First-principles data

amorphous SiO₂ with 4.1×10¹⁴ OH/cm², HfCl4 adsorbed on a full inhibitor layer of bis(dimethylamino)dimethylsilane (bound by SiMe2(NMe2)2 + H* → SiC4H12N* + C2H7N; 2.1 per nm²), less one molecule per cell,, 1.45 nm² surface unit cell, gas-phase pressure of 10 Pa
functional: transition-state theory on rev-vdW-DF2//r2SCAN+rVV10
remark: not checked against measurements; one patch of a glass that a learned potential made; the reference layer relaxed to a lower form; the slab has a lower form; with estimated vibrations
log10 of the equilibrium fractional coverage by the intact molecule at 250 °C, ignoring reactions: -5.9

amorphous InGaZnO₄, O atom (bonded to 3 In and 1 Zn; 3.09 Å from the defect) at an O vacancy holding two H (charge 0; as two H on metals; the missing O was bonded to 1 In, 1 Ga and 1 Zn; nearest metals Ga at 1.8 Å, Zn at 2.2 Å, In at 2.3 Å, Zn at 2.8 Å and Ga at 3.6 Å)
functional: r2SCAN meta-GGA
remark: not checked against measurements; a learned potential made the glass; includes a lasting rearrangement of the glass; with the core hole its sign may differ
initial-state O 1s core-level binding energy shift relative to the O average in the defect-free film: 0.62 eV
O 1s BE shift (initial state only, same atom, defective minus pristine): 0.35 eV